First-principles data

Mo2SSe3 in P1, No. 1
functional: HSE
computed band gap: 0.00 eV

Fe2PdAl2B2 in Cmmm, No. 65
functional: HISS
computed band gap: 0.00 eV

Hf4N3 in C2/m, No. 12
functional: HSE
computed band gap: 0.00 eV

CoPt2Pd in P4/mmm, No. 123, spins up-up-down-down
functional: r²SCAN
computed band gap: 0.00 eV

Bi3Se3O2 in I4/mmm, No. 139, at 4 GPa
functional: rev-vdW-DF2
computed band gap: 0.25 eV

NbRu2CoAl2 in Pmma, No. 51
functional: HSE
computed band gap: 0.00 eV

BaSn2O5 in C2/m, No. 12
functional: HSE
computed band gap: 2.97 eV

Nb5MoMn4 in P4/mmm, No. 123
functional: GGA-PBEsol
computed band gap: 0.00 eV

ScBiO3 in Cc, No. 9, at 2.5 GPa
functional: HSEsol
computed band gap: 3.65 eV

La2Sn2O7 in Fd-3m, -2% uniaxial strain along [001]
functional: PBE0
computed band gap: 5.11 eV
experiment: unstrained La2Sn2O7 (pyrochlore, Fd-3m): band gap = 4.5 eV

Rb2CdTiO4 in I-4, No. 82
functional: PBEsol+DMFT
computed band gap: 4.96 eV

Pd2Co3In3 in P-62m, No. 189
functional: optPBE-vdW
computed band gap: 0.00 eV